DFT results

With r²SCAN, we obtain for a Zn atom (bonded to 3 O; 2.30 Å from the defect) at interstitial H (charge +1; as a hydroxyl; nearest metals Zn at 2.3 Å, Zn at 2.4 Å, Ga at 2.5 Å, Ga at 2.8 Å and In at 3.2 Å) in amorphous InGaZnO4 quenched at 270 K/ps (remark: not checked against measurements; a learned potential made the glass; without the cell's charged background, about 0.2 eV higher per unit of positive charge; with the core hole its sign may differ) a Zn 1s binding energy shift in the initial-state approximation, relative to the Zn mean in the pristine film of 0.77 eV and an initial-state zinc 1s core-electron binding energy minus that of the same atom without the defect of 0.57 eV.

With r²SCAN, we obtain for a Zn atom (bonded to 4 O; 3.19 Å from the defect) at interstitial H (charge -1; as a hydroxyl; nearest metals Zn at 2.5 Å, In at 2.7 Å, In at 2.7 Å, In at 2.9 Å and Ga at 3.1 Å) in amorphous phase of In-Ga-Zn-O with 4:2:3 cation stoichiometry (remark: not checked against measurements; a learned potential made the glass; it may ionize in a larger cell; metals trap two of the electrons, and in HSE06 such forms are almost never as stable as charge +1; without the cell's charged background, about 0.2 eV higher per unit of positive charge; with the core hole its sign may differ) a Zn 1s binding energy shift in the initial-state approximation, relative to the Zn mean in the pristine film of 0.03 eV and an initial-state zinc 1s core-electron binding energy minus that of the same atom without the defect of 0.09 eV.

Calculations on a Zn atom (bonded to 4 O; 3.51 Å from the defect) at interstitial H (charge +1; as a hydroxyl; nearest metals Ga at 2.5 Å, Ga at 2.6 Å, In at 2.9 Å, In at 3.3 Å and Zn at 3.5 Å) in amorphous phase of In-Ga-Zn-O with 1:3:2 cation stoichiometry with r²SCAN (remark: not checked against measurements; a learned potential made the glass; without the cell's charged background, about 0.2 eV higher per unit of positive charge; with the core hole its sign may differ) yield a Zn 1s binding energy shift in the initial-state approximation, relative to the Zn mean in the pristine film of 0.11 eV and an initial-state zinc 1s core-electron binding energy minus that of the same atom without the defect of 0.08 eV.

With r²SCAN, we obtain for a Zn atom (bonded to 4 O; 3.89 Å from the defect) at an O vacancy holding two H (charge +2; as one H on metal and a hydroxyl; the missing O was bonded to 3 In; nearest metals In at 2.1 Å, In at 2.2 Å, In at 2.9 Å, Zn at 3.5 Å and In at 3.6 Å) in amorphous indium zinc oxide with an atomic In:Zn ratio of 1:5 (remark: not checked against measurements; a learned potential made the glass; without the cell's charged background, about 0.2 eV higher per unit of positive charge; with the core hole its sign may differ) a Zn 1s binding energy shift in the initial-state approximation, relative to the Zn mean in the pristine film of 0.18 eV and an initial-state zinc 1s core-electron binding energy minus that of the same atom without the defect of 0.15 eV.